ordered Sr₀.₅Ca₀.₅SnO₃ [Fm-3m] by GGA-PBEsol -> bulk modulus K 159 GPa
InNbCGe [R3m] by PET-MAD-S 1.6 (machine-learned potential) (remark: doubtful: it relaxed to a cell whose proportions differ from the given one's by over 8%) -> bulk modulus K 101 GPa
InSc₂N₃ [I4/mmm] by PET-MAD-S 1.6 (machine-learned potential) -> bulk modulus K 189 GPa
cubic GaSb by r²SCAN -> bulk modulus K 52 GPa [experiment: bulk modulus = 56.14 GPa (298 K, isothermal)]
ordered Cd₀.₅Hg₀.₅S₀.₅Se₀.₅ [R3m] by DFT-LDA -> bulk modulus K 62 GPa
ordered Al₁.₅Ga₀.₅BN₃ [P1] by PET-MAD-S 1.6+D3(BJ) (machine-learned potential) -> bulk modulus K 251 GPa
Th₃Pb₂ [P4/mbm] by SevenNet-l3i5 (machine-learned potential) -> bulk modulus K 73 GPa
BaSr₂Ru₃O₉ [Cmmm] by SevenNet-l3i5 (machine-learned potential) -> bulk modulus K 164 GPa